Simulation summary

Formula; Symmetry; Case; Theory; Result; measured
ordered AlP0.5Sb0.5; P3m1, No. 156; uniaxial ε_[11-20] = -3%, ε_⊥ = 0; GGA-PBEsol; lowest zone-centre optic mode frequency (negative when imaginary) 55.75 cm^-1; -
Li3AuMn2O4; Fddd, No. 70; -; PBE+U; enthalpy of formation -1.6 eV atom⁻¹; -
Nb3WO8; P2/m, No. 10; -; r²SCAN; density of states within about 0.4 eV of the Fermi energy 0.410 states/eV per atom; -
Be4CdS5; I-4m2, No. 119; -; GGA-PBEsol; m_e* 0.43 m_0; -
Cs2NaCoF6; R-3m, No. 166; +0.5% isotropic strain within the (0001) plane; SevenNet-l3i5 (machine-learned potential); "strain energy 0.173 meV atom⁻¹; direction-averaged in-plane stress σ_ip (positive for tension) 0.315 GPa"; -
InGaZnO4; R3m; -1.2% biaxial strain in the (0001) plane; GGA-PBEsol; "strain energy 3.088 meV atom⁻¹; direction-averaged in-plane stress σ_ip (positive for tension) -3.469 GPa"; -
Al; Im-3m, No. 229; -; GGA-PBEsol; "unit-cell edge length a 3.211 angstrom; calculated density 2.706 g/cm³; average nearest-neighbour interatomic distance 2.781 angstrom"; Al (fcc, Fm-3m): density 2.7 g/cm³
ordered ZnSe0.5Te0.5; P3m1, No. 156; -; GGA-PBE; lowest zone-centre optic mode frequency (negative when imaginary) 44.25 cm^-1; -
InGaSe2; P-6m2; -; PBE0; calculated E_g^dir 1.956 eV; -
ZrAlC2; P4/mmm, No. 123; -; PET-OMAD-S (machine-learned potential); B_0 195 GPa; -
Ga2AlN3; Cmc2_1, No. 36; -1.6% isotropic strain within the (001) plane; GLLB-SC; m_e* 0.25 m_0; -
Co2Ni3Si10; I4/mmm, No. 139; -; GGA-PBEsol; density of states within about 0.4 eV of the Fermi energy 0.177 states/eV per atom; -